Formula & Theory & Remark & Result \\
\hline
amorphous Ge27Se50S23 & r²SCAN+rVV10 & a learned potential made the glass & harmonic lattice specific heat CV at 100 K 0.230 J/g·K; harmonic lattice specific heat CV at 150 K 0.285 J/g·K; harmonic lattice specific heat CV at 200 K 0.316 J/g·K; harmonic lattice specific heat CV at 250 K 0.335 J/g·K; harmonic lattice specific heat CV at 300 K 0.346 J/g·K; harmonic lattice specific heat CV at 400 K 0.358 J/g·K \\
amorphous Zn50Ge26In13Sn11 oxide & r²SCAN+rVV10 & a learned potential made the glass & harmonic lattice specific heat CV at 100 K 0.208 J/g·K; harmonic lattice specific heat CV at 150 K 0.297 J/g·K; harmonic lattice specific heat CV at 200 K 0.365 J/g·K; harmonic lattice specific heat CV at 250 K 0.416 J/g·K; harmonic lattice specific heat CV at 300 K 0.454 J/g·K; harmonic lattice specific heat CV at 400 K 0.502 J/g·K \\
amorphous Ta80Hf13Sc7 oxide & r²SCAN+rVV10 & a learned potential made the glass & harmonic lattice specific heat CV at 500 K 0.353 J/g·K; harmonic lattice specific heat CV at 600 K 0.366 J/g·K \\
HfO2-Al2O3 glass (molar ratio 95.8:4.2) & r²SCAN+rVV10 & a learned potential made the glass & harmonic lattice specific heat CV at 500 K 0.332 J/g·K; harmonic lattice specific heat CV at 600 K 0.343 J/g·K \\
HfO2-SrO-Al2O3-ZrO2 glass (molar ratio 60.1:30.1:3.6:6.2) & r²SCAN+rVV10 & a learned potential made the glass & harmonic lattice specific heat CV at 100 K 0.143 J/g·K; harmonic lattice specific heat CV at 150 K 0.207 J/g·K; harmonic lattice specific heat CV at 200 K 0.256 J/g·K; harmonic lattice specific heat CV at 250 K 0.291 J/g·K; harmonic lattice specific heat CV at 300 K 0.317 J/g·K; harmonic lattice specific heat CV at 400 K 0.350 J/g·K \\
(Na2O)0.339(SiO2)0.661 glass & r²SCAN+rVV10 & a learned potential made the glass & harmonic lattice specific heat CV at 500 K 1.03 J/g·K; harmonic lattice specific heat CV at 600 K 1.08 J/g·K \\
ZnO-SiO2-WO3 glass (molar ratio 74:14:12) & r²SCAN+rVV10 & a learned potential made the glass & harmonic lattice specific heat CV at 500 K 0.545 J/g·K; harmonic lattice specific heat CV at 600 K 0.564 J/g·K \\
Se50Sb43Ag7 glass & r²SCAN+rVV10 & a learned potential made the glass & harmonic lattice specific heat CV at 100 K 0.197 J/g·K; harmonic lattice specific heat CV at 150 K 0.223 J/g·K; harmonic lattice specific heat CV at 200 K 0.234 J/g·K; harmonic lattice specific heat CV at 250 K 0.240 J/g·K; harmonic lattice specific heat CV at 300 K 0.243 J/g·K; harmonic lattice specific heat CV at 400 K 0.247 J/g·K \\
Si0.64B0.29Al0.07O0.5N0.88 glass & r²SCAN+rVV10 & a learned potential made the glass & harmonic lattice specific heat CV at 500 K 1.03 J/g·K; harmonic lattice specific heat CV at 600 K 1.11 J/g·K \\
amorphous Zr50Hf25Y25 oxide & r²SCAN+rVV10 & a learned potential made the glass & harmonic lattice specific heat CV at 100 K 0.155 J/g·K; harmonic lattice specific heat CV at 150 K 0.240 J/g·K; harmonic lattice specific heat CV at 200 K 0.305 J/g·K; harmonic lattice specific heat CV at 250 K 0.353 J/g·K; harmonic lattice specific heat CV at 300 K 0.387 J/g·K; harmonic lattice specific heat CV at 400 K 0.429 J/g·K \\
non-crystalline Zr54Nb46 & DFT (r2SCAN) & a learned potential made the glass; some cells are partly ordered & harmonic lattice specific heat CV at 500 K 0.267 J/g·K; harmonic lattice specific heat CV at 600 K 0.268 J/g·K \\
TiO2-Nb2O5-La2O3-ZrO2 glass (molar ratio 74.3:13.8:6:6) & r²SCAN+rVV10 & a learned potential made the glass & harmonic lattice specific heat CV at 500 K 0.656 J/g·K; harmonic lattice specific heat CV at 600 K 0.680 J/g·K \\
SnO2-In2O3-WO3 glass (molar ratio 85.1:6.4:8.5) & r²SCAN+rVV10 & a learned potential made the glass & harmonic lattice specific heat CV at 100 K 0.153 J/g·K; harmonic lattice specific heat CV at 150 K 0.227 J/g·K; harmonic lattice specific heat CV at 200 K 0.286 J/g·K; harmonic lattice specific heat CV at 250 K 0.330 J/g·K; harmonic lattice specific heat CV at 300 K 0.363 J/g·K; harmonic lattice specific heat CV at 400 K 0.406 J/g·K \\
S40As37Ga23 glass & r²SCAN+rVV10 & a learned potential made the glass & harmonic lattice specific heat CV at 100 K 0.249 J/g·K; harmonic lattice specific heat CV at 150 K 0.323 J/g·K; harmonic lattice specific heat CV at 200 K 0.364 J/g·K; harmonic lattice specific heat CV at 250 K 0.388 J/g·K; harmonic lattice specific heat CV at 300 K 0.402 J/g·K; harmonic lattice specific heat CV at 400 K 0.418 J/g·K \\
amorphous Hf48Y26Al20Zr6 oxide & r²SCAN+rVV10 & a learned potential made the glass & harmonic lattice specific heat CV at 500 K 0.415 J/g·K; harmonic lattice specific heat CV at 600 K 0.430 J/g·K \\
amorphous Ti85Pb8Nb7 oxide & r²SCAN+rVV10 & a learned potential made the glass & harmonic lattice specific heat CV at 500 K 0.680 J/g·K; harmonic lattice specific heat CV at 600 K 0.705 J/g·K \\